Calculated properties

PBEsol gives the (11-20) surface of WMoN2 in P3m1 (4.4 Å film) an average nearest-neighbor distance of 1.954 angstrom, an extent of the slab's atomic coordinates along the surface normal of 3.163 angstrom and a shortest interatomic contact of 1.909 angstrom.

PBEsol gives the (101) facet of Ni2B in I4/mcm (thickness t = 8.0 Å) an average nearest-neighbor distance of 2.036 angstrom, an extent of the slab's atomic coordinates along the surface normal of 6.741 angstrom and a shortest interatomic contact of 1.992 angstrom.